First-principles data

C1 N4 V2 (space group C2/m, #12) by r2SCAN → max. atomic moment 0.68 Bohr magnetons, magnetisation μ_0M 0.00 T, energy by which FM order is favored over the best competing order -25 meV per magnetic atom
AuSnF3 (space group P-1) by r2SCAN+rVV10 → V/N 15.8 Å³ per atom
chalcopyrite CuBSe2 (space group I-42d, #122) by HSE06 → computed band gap 2.39 eV
C1 Nb1 O4 (space group P4_2/mnm, #136) by r2SCAN+rVV10 → density ρ 3.18 g/cc, E_compound − E_competing phases 338 meV/atom, energy of cohesion 6.20 eV per atom
Cu2GaAl3P2Se4 (space group C2) by HSE06 → computed lowest direct bandgap 1.88 eV
Cs1 In1 O2 (space group I-42d, #122) by r2SCAN → V/N 21.0 Å³ per atom
B6 Be2 O11 (space group P-1, #2) by PBEsol → rigidity modulus 160 GPa, Young's modulus of elasticity 397 GPa
B7 Cl6 Co1 Mn1 Mo4 N7 Ni1 S8 (space group P3, #143) by HSE06 → computed band gap 1.51 eV